DFT results

amorphous HfO2 with 6.7 OH per nm², HfCl4 adsorbed on a full inhibitor layer of trimethoxy(propyl)silane (bound by Si(nPr)(OMe)3 + H* → SiC5H13O2* + CH4O; 2.5 per nm²), 1.19 nm² cell / transition-state theory on HSE06-D3(BJ)//r²SCAN+rVV10 (remark: not checked against measurements; it binds more strongly between the inhibitors; one patch of a glass that a learned potential made; rates may be too high at low temperature; with estimated vibrations) / activation energy of non-dissociative desorption at 250 °C (Arrhenius) 1.08 eV / log10 of the molecular desorption rate constant in s⁻¹ at 150 °C 5.3 / log10 of the molecular desorption rate constant in s⁻¹ at 250 °C 7.8 / log10 of the molecular desorption rate constant in s⁻¹ at 350 °C 9.4
amorphous SiO₂ with 4.1 OH per 100 Å² of surface, Si2H6 adsorbed, surface cell area 1.45 nm² / transition-state theory on ωB97M-V//r²SCAN+rVV10 (remark: not checked against measurements; one patch of a glass that a learned potential made; the slab has a lower form) / activation energy of non-dissociative desorption at 250 °C (Arrhenius) 0.45 eV / log10 of the molecular desorption rate constant in s⁻¹ at 150 °C 10.0 / log10 of the molecular desorption rate constant in s⁻¹ at 250 °C 11.0 / log10 of the molecular desorption rate constant in s⁻¹ at 350 °C 11.7 / log10 of the molecular desorption rate constant in s⁻¹ at 450 °C 12.2
bare Mo(110), diethylzinc adsorbed on a full inhibitor layer of aniline (bound by aniline → C6H6N* + ½ H2; 2.6 per nm²), less one molecule per cell,, 1.54 nm² cell / transition-state theory on r²SCAN+rVV10 (remark: not checked against measurements; with estimated vibrations) / activation energy of non-dissociative desorption at 250 °C (Arrhenius) 1.96 eV / log10 of the attempt frequency for molecular desorption in s⁻¹ at 250 °C 17.8 / log10 of the molecular desorption rate constant in s⁻¹ at 150 °C -5.5 / log10 of the molecular desorption rate constant in s⁻¹ at 250 °C -1.1 / log10 of the molecular desorption rate constant in s⁻¹ at 350 °C 1.9
β-Si3N4(0001) with 6.0 OH and 6.0 NH per nm², bis(dimethylamino)dimethylsilane adsorbed, 1.50 nm² cell / transition-state theory on optB88-vdW//r²SCAN+rVV10 (remark: not checked against measurements; the slab has a lower form) / activation energy of non-dissociative desorption at 250 °C (Arrhenius) 1.06 eV / log10 of the molecular desorption rate constant in s⁻¹ at 150 °C 5.5 / log10 of the molecular desorption rate constant in s⁻¹ at 250 °C 8.0 / log10 of the molecular desorption rate constant in s⁻¹ at 350 °C 9.6 / log10 of the molecular desorption rate constant in s⁻¹ at 450 °C 10.8
amorphous Al2O3 with 7.2 OH per nm², tricarbonyl(2,3-dimethylbutadiene)ruthenium adsorbed, 1.11 nm² cell / transition-state theory on ωB97M-V//r²SCAN+rVV10 (remark: not checked against measurements; one patch of a glass that a learned potential made; the slab has a lower form) / activation energy of non-dissociative desorption at 250 °C (Arrhenius) 0.89 eV / log10 of the molecular desorption rate constant in s⁻¹ at 150 °C 7.5 / log10 of the molecular desorption rate constant in s⁻¹ at 250 °C 9.6 / log10 of the molecular desorption rate constant in s⁻¹ at 350 °C 10.9 / log10 of the molecular desorption rate constant in s⁻¹ at 450 °C 11.9
clean tungsten (110) surface, (cyclopentadienyl)tris(dimethylamido)hafnium adsorbed on a full inhibitor layer of aniline (bound by aniline → C6H6N* + ½ H2; 2.0 per nm²), surface cell area 1.48 nm² / transition-state theory on r²SCAN+rVV10 (remark: not checked against measurements; its electronic state is in doubt; with estimated vibrations) / activation energy of non-dissociative desorption at 250 °C (Arrhenius) 1.00 eV / log10 of the attempt frequency for molecular desorption in s⁻¹ at 250 °C 19.1 / log10 of the molecular desorption rate constant in s⁻¹ at 150 °C 7.1 / log10 of the molecular desorption rate constant in s⁻¹ at 250 °C 9.5 / log10 of the molecular desorption rate constant in s⁻¹ at 350 °C 11.0
clean ruthenium (0001) surface, (cyclopentadienyl)tris(dimethylamido)hafnium adsorbed on a full inhibitor layer of benzaldehyde (bound by benzaldehyde → C7H5O* + ½ H2; 2.5 per nm²), less one molecule per cell,, surface cell area 1.57 nm² / transition-state theory on r²SCAN+rVV10 (remark: not checked against measurements; with estimated vibrations) / activation energy of non-dissociative desorption at 250 °C (Arrhenius) 1.09 eV / log10 of the attempt frequency for molecular desorption in s⁻¹ at 250 °C 19.1 / log10 of the molecular desorption rate constant in s⁻¹ at 150 °C 6.1 / log10 of the molecular desorption rate constant in s⁻¹ at 250 °C 8.6 / log10 of the molecular desorption rate constant in s⁻¹ at 350 °C 10.3